At the DFT (PBE) level, Zn_{Ge}^0 in ZnGeP2 [P-4m2] (supercell size: 32 atoms, reference: pure elements) (remark: doubtful: it includes the strain energy of another functional's geometry) shows a defect formation energy of 0.6 eV.